formula; symmetry; method; remark; formation energy [eV per atom]
RuCoPdSi₆; P3m1; PET-OMat-S (machine-learned potential); -; -0.33
NiCuAl₅; Cm; r²SCAN; -; -0.22
Hf₄AlN₃; P6₃/mmc; GGA-PBE; doubtful: it includes the strain energy of another functional's geometry; -1.53
ordered In₀.₅AlGa₀.₅S₃; Cm; SevenNet-0 (machine-learned potential); doubtful: it relaxed to a cell whose proportions differ from the given one's by over 8%; -0.79